Computed values

At the DD-RSH-CAM level, P_i in ordered Ga0.5Al0.5Sb (P-4m2) (an ordered alloy) shows a shortest P–Ga separation, defect charge +1 of 2.28 Å, a shortest P–Ga separation, defect charge 0 of 2.35 Å and a shortest P–Ga separation, defect charge -1 of 2.32 Å.